Calculated properties

We ran r²SCAN shifted to the HSE06 gap on orthorhombic perovskite TiBaO₃ and found that its onset of direct absorption at 1 per μm is 4.23 eV, its calculated onset above band gap is 0.48 eV, its onset of direct absorption at 10 per μm is 4.47 eV, its direct absorption at 589 nm is 0.00 per μm and its efficiency of an ideal solar cell 0.5 μm thick by direct absorption is 0.0 %. We ran DFT (r2SCAN) on YMgCo2Ge2 (space group P-3m1) and found that its net magnetic moment is 0.3 μB/atom. When C₁₄H₁₄B₂N₂O₁₂Pt (space group #2) is calculated with r²SCAN+rVV10, the nearest neighbours (Pt–O) is 2.02 Å. We ran DFT (r2SCAN) on Sc₃Se₂ (space group #166) and found that its magnetisation is 0.083 T and its spin polarisation at Fermi level is -23 %. We ran r²SCAN+U on Cu₃BaLi₄F₁₂ (space group #204) and found that its field gradient's asymmetry (Cu) is 0.06, its quadrupole coupling size (Cu) is 87.0 MHz, its highest NQR line (Cu) is 43.5 MHz, its field gradient Vzz (F) is 7.45 ×10²¹ V/m² and its field gradient's asymmetry (F) is 0.27. We ran DFT (r2SCAN) on SnNbRh₂ (space group #139) and found that its sizes of spin moments (with spin-orbit coupling, Rh) is 0.16 μB, its sizes of spin moments (with spin-orbit coupling, Nb) is 0.20 μB and its net spin moment (with spin-orbit coupling) is 0.57 μB per formula unit. When NiV₃Zr₂ (space group #194) is calculated with DFT (r2SCAN), the electrons per atom (filled shells, Zr 4d) is 3.2, the band centre from the Fermi level (filled shells, Zr 4d) is -1.58 eV, the electrons per atom (filled shells, V 3d) is 4.0, the band centre from the Fermi level (filled shells, V 3d) is -1.30 eV, the electrons per atom (filled shells, Ni 3d) is 8.7 and the band centre from the Fermi level (filled shells, Ni 3d) is -2.36 eV. We ran DFT (r2SCAN) on LaPd6Bi (space group P4/mmm) and found that its calculated band gap is 0.0 eV. We ran DFT (r2SCAN) on Pt₅Pd₄Co (space group #123) and found that its sizes of spin moments (with spin-orbit coupling, Co) is 2.25 μB, its sizes of spin moments (with spin-orbit coupling, Pd) is 0.14 μB and its net spin moment (with spin-orbit coupling) is 3.72 μB per formula unit. We ran DFT (r2SCAN) on PdCu5Zn6 (space group Cmmm) and found that its plasma frequency is 8.18 eV, its rms Fermi velocity is 11.4 ×10⁵ m/s, its resistivity times mean free path is 8.57 ×10⁻¹⁶ Ω m², its lowest plasma frequency is 7.80 eV, its highest plasma frequency is 8.61 eV and its resistivity times mean free path along best axis is 7.71 ×10⁻¹⁶ Ω m². We ran r²SCAN+rVV10 on C14H17NO5 (space group P21) and found that its distance to the next valence band is 0.00 eV. When Zn₃Li₁₀Ge₄O₁₆ (space group #1) is calculated with DFT (r2SCAN), the distance to the next valence band is 0.02 eV.